Compound & Symmetry & Case & Theory & Remark & m$_{e}$* [m_e] \\
\hline
SnHfO$_{3}$ & R$\bar{3}$, No. 148 & -1.5% (0001) biaxial strain & rev-vdW-DF2 & - & 0.97 \\
PbTi$_{2}$SnO$_{6}$ & P4/mmm, No. 123 & external pressure of 4.5 GPa & PBEsol & doubtful & 0.63 \\
CuBiO$_{2}$ & Immm, No. 71 & - & vdW-DF-C09 & - & 0.34 \\
ordered Mg$_{0.25}$Hg$_{0.25}$Zn$_{0.5}$Te & P$\bar{4}$m2, No. 115 & -2.25% uniaxial deformation along [100] & r²SCAN & - & 0.11 \\
ordered Si$_{0.5}$Ge$_{0.5}$ & R$\bar{3}$m, No. 166 & +0.75% (0001) biaxial strain & PW91 & doubtful: the gap is so narrow that the bands may be inverted & 0.04 \\
ordered In$_{0.5}$Ga$_{0.5}$S$_{0.5}$Se$_{0.5}$ & P$\bar{6}$m2, No. 187 & - & optB88-vdW & - & 0.12 \\
ordered Sc$_{0.5}$Ga$_{0.5}$N & P3m1, No. 156 & - & LDA (VWN) & - & 0.22 \\
CsBiF$_{6}$ & R$\bar{3}$, No. 148 & strained +5.4% in shear between [1$\bar{1}$00] and [0001] & PBEsol+D3 & doubtful: the differences between the cells may be largely numerical noise or rounding & 1.16 \\
PbSiF$_{6}$ & R$\bar{3}$, No. 148 & -1% (10$\bar{1}$0) biaxial strain & LDA & - & 0.86 \\
Ge$_{3}$HfSn$_{2}$O$_{9}$ & P4mm, No. 99 & - & LDA & - & 0.52 \\
Tl3AsS3 & R3m & - & PBEsol & - & 0.31 \\
Ge3Si5 & Amm2 & +2% biaxial strain in the (100) plane, other dimensions held & PBE & doubtful: the gap is so narrow that the bands may be inverted & 0.11 \\